According to r2SCAN+rVV10, the band of the Si-O stretch of OH bonded to Si (the lower in wavenumber of 2 such; one mode per cell) at the reacting site after the step O-H* + O-Hf(OH)3* → (O)2Hf(OH)2* + H2O (earlier: HfCl4 binds at O-H and loses Cl as HCl, then H2O replaces the grafted group's Cl with OH, releasing HCl (three times)) on amorphous SiO2 with 4.1 OH per nm² (1.5 nm² cell) (remark: not checked against measurements; one small patch, and a learned potential made the glass; the product may have lower forms) has an infrared intensity (per cell, field normal to the surface) of 34 km/mol. At the DFT-PBEsol level, the band of the O-H stretch of hydrogen-bonded OH bonded to Ga and In (one mode per cell) at the reacting site before the step O-H* + O-AlMe2* → (O)2AlMe* + CH4 (earlier: AlMe3 monomer binds at O-H and loses Me as CH4) on amorphous InGaZnO4 with a surface OH density of 6.9 nm⁻² (simulation cell of 1.2 nm²) (remark: not checked against measurements; one small patch, and a learned potential made the glass) shows an infrared intensity (per cell, field normal to the surface) of 20 km/mol. According to DFT-PBEsol, the band of the O-H stretch of OH bonded to two Al (the lower in wavenumber of 2 such; one mode per cell) at the reacting site before the step Ru(chd)(CO)3 → Ru(chd)(CO)2* + CO (chd = 1,3-cyclohexadiene) on hydroxylated α-Al2O3(0001) with a bridging OH density of 15.3 nm⁻² (simulation cell of 1.4 nm²) (remark: not checked against measurements) has an infrared intensity (per cell, field normal to the surface) of 6.8 km/mol. At the r2SCAN+rVV10 level, the band of the C-C stretch of CH bonded to two C and two Mo (mixed with the bend of CH bonded to two C and three Mo; bend of CH bonded to two C and two Mo; one mode per cell) at the reacting site after the step Pt(MeCp)Me3 → Pt(MeCp)Me2* + Me* on bare molybdenum (110) substrate (simulation cell of 1.1 nm²) (remark: not checked against measurements; other bonds also changed, which the equation doesn't show; the product may have lower forms) shows an infrared intensity (per cell, field normal to the surface) of 0.2 km/mol. At the DFT-PBEsol level, the band of the rock of CH3 bonded to Si (the lower in wavenumber of 2 such; one mode per cell) at the reacting site after the step N-H* + SiMe2(NMe2)2 → N-SiMe2(NMe2)* + HNMe2 on β-Si3N4(0001) with 6.0 NH2 and 6.0 NH per nm² (1.5 nm² cell) (remark: not checked against measurements; the product may have lower forms; rough, from few k-points) shows an infrared intensity (per cell, summed over both in-plane directions) of 1.3 km/mol. At the r2SCAN+rVV10 level, the band of the symmetric C-H stretch of CH3 bonded to three Ru (one mode per cell) at the reacting site after the step SiMe3* → SiMe2* + Me* (earlier: SiMe3(NMe2) dissociates at its bond to NMe2) on bare Ru(0001) (1.0 nm² cell) (remark: not checked against measurements; the product may have lower forms) shows an infrared intensity (per cell, field normal to the surface) of 0.0 km/mol. According to DFT-PBEsol, the band of the Si-N stretch of NH bonded to Hf and Si (one mode per cell) at the reacting site after the step N-H* + HfCl4 → N-HfCl3* + HCl on Si(100)-(2×1), with one NH2 and one H on each dimer, and every NH2 on the same side of the row (1.2 nm² cell) (remark: not checked against measurements; the product may have lower forms; rough, from few k-points) has an infrared intensity (per cell, summed over both in-plane directions) of 260 km/mol. According to r2SCAN+rVV10, the band of the rock of CH2 bonded to C and Ir (mixed with the skeletal bend at C bonded to three C and Pt; one mode per cell) at the reacting site after the step Pt(MeCp)Me3 → C9H15Pt* + H* (Pt(MeCp)Me3 dissociates at a C-H bond of the ring's methyl) on Ir(111), with a quarter layer of O in fcc hollows (2×2) (1.0 nm² cell) (remark: not checked against measurements; the product may have lower forms; less sure, as it couples to atoms that were held) has an infrared intensity (per cell, field normal to the surface) of 0.1 km/mol. According to DFT-PBEsol, the band of the bend of OH bonded to two Hf (the higher in wavenumber of 2 such; 3 modes per cell) at the reacting site before the step N-H* + HfCl4 → N-HfCl3* + HCl on monoclinic HfO2(001) after amination, bearing bridging NH2 at 3.8 nm⁻² and bridging OH at 3.8 nm⁻² (simulation cell of 1.1 nm²) (remark: not checked against measurements; rough, from few k-points) has an infrared intensity (per cell, summed over both in-plane directions) of 420 km/mol. At the rev-vdW-DF2 level, the band of the umbrella of CH3 bonded to Si (3 modes per cell) at the reacting site after the step SiMe3(NMe2) → SiMe3* + NMe2* on InP(110), clean surface (simulation cell of 1.5 nm²) (remark: not checked against measurements; the product may have lower forms) shows an infrared intensity (per cell, field normal to the surface) of 8.2 km/mol.